Calculated properties

Task: estimate the DFT (r2SCAN) result for AgIn5Ga [C2/c].
Answer: formation energy relative to the convex hull 65 meV per atom

Q: What does DFT (r2SCAN) give for PtCuZn2 [Pmmn]?
A: The electric field gradient (EFG) V_zz at platinum nuclei is -2.07 ×10²¹ V/m² and the electric field gradient asymmetry η at the platinum nucleus is 0.49.

Task: estimate the GW (G₀W₀@r²SCAN) result for La3ScO6 [R-3].
Answer: calculated smallest direct gap 6.00 eV, calculated fundamental gap including spin–orbit effects 5.99 eV and calculated min. direct gap (incl. SOC) 5.99 eV

Task: estimate the GW (G₀W₀@r²SCAN) result for Cu2ScGaO4 [P-3m1].
Answer: calculated electronic band gap 2.5 eV

Task: estimate the DFT (r2SCAN) result for MnZn13 [C2/m].
Answer: 25 component of the elastic stiffness tensor in Voigt notation 0.4 GPa and 35 component of the elastic stiffness tensor in Voigt notation -5.5 GPa

Q: What does r²SCAN + SOC give for stibnite antimony(III) sulfide?
A: The intrinsic a-axis conductivity normalised by the relaxation time τ at 600 K is 2e-06 ×10¹⁸ per Ω m s, the ratio of b-axis electrical conductivity to relaxation time at 600 K without doping is 2.1e-05 ×10¹⁸ per Ω m s and the intrinsic σ/τ along c at 600 K is 5.1e-06 ×10¹⁸ per Ω m s.

Task: estimate the DFT (r2SCAN) result for Mg3PtCu2 [P-3m1].
Answer: electric field gradient (EFG) V_zz at platinum nuclei -1.42 ×10²¹ V/m² and electric field gradient asymmetry η at the platinum nucleus 0.00

Q: What does DFT (r2SCAN) give for SrO3 [Aea2] (at 300 K)?
A: The four-phonon scattering as a percentage of all scattering of heat-carrying phonons is 22 and the wave-like tunneling share of κ_L in percent is 7.

Q: What does DFT (r2SCAN) give for HfZrTiIr [Imm2]?
A: The electric field gradient (EFG) V_zz at hafnium nuclei is -9.57 ×10²¹ V/m², the electric field gradient asymmetry η at the hafnium nucleus is 0.33, the modulus of the hafnium nuclear quadrupole coupling e²Qq/h is 780 MHz and the Hf NQR frequency ν_NQR (highest line) is 165 MHz.

Task: estimate the DFT (r2SCAN) result for recoil-free γ-ray resonance absorption by osmium-189 in HoOsB4 [Pbam].
Answer: e²qQ for Os 4.87 mm/s, electric field gradient (EFG) V_zz at osmium nuclei 6.84 ×10²¹ V/m² and electric field gradient asymmetry η at the osmium nucleus 0.54

Task: estimate the r²SCAN+rVV10 result for CsAuPSeS2 [C2/m].
Answer: electric field gradient (EFG) V_zz at gold nuclei -53.4 ×10²¹ V/m² and electric field gradient asymmetry η at the gold nucleus 0.12

Task: estimate the DFT (r2SCAN) result for Hf3NiPdAuAl3 [P-6].
Answer: electric field gradient asymmetry η at the hafnium nucleus 0.83

Task: estimate the r²SCAN + SOC result for Nb2FeCoIr2Zn2 [P-4m2].
Answer: MAE density 0.35 MJ/m³ and magnetocrystalline anisotropy (MCA) 0.12 meV per magnetic atom

Task: estimate the DFT (r2SCAN) result for SrMn2AsN2 [P-1].
Answer: calculated electronic band gap 0.1 eV

Q: What does hybrid DFT (HSE06) give for a H_{i} center in Nb–O glass (28.6 at.% Nb and 71.4 at.% O) (remark: this method missed its lab check; a learned potential made the glass; only 2 of 6 sites gave a value)?
A: The site-to-site standard deviation of the vertical transition level (-1 → 0) relative to the valence band maximum is 1.80 eV.

Q: What does DFT (r2SCAN) give for ThFe2Al10 [Cmcm] (remark: The state that began with all its spins parallel has lost its moments, and lies 9.6 meV per spin above this order in r2SCAN, which is far less than parallel spins do in the model. So its spins don't follow the model, and none of these values can be relied on)?
A: The Curie-Weiss temperature θ_CW is -335 K.